Computed values

transition-state theory on HSE06-D3(BJ)//r2SCAN+rVV10 run on α-cristobalite SiO2 (101) bearing 2.4 Me3SiO groups/nm² and 2.4 OH/nm², reaction O-H* + ZnEt2 → O-ZnEt* + C2H6 (first ligand exchange), 1.63 nm² surface cell (remark: r2SCAN+rVV10 missed its lab check on barriers) finished: base-10 log of the elementary-step rate constant, in s⁻¹, from the adsorbed initial state at 300 °C = 4.9, base-10 log of the elementary-step rate constant, in s⁻¹, from the adsorbed initial state at 400 °C = 5.9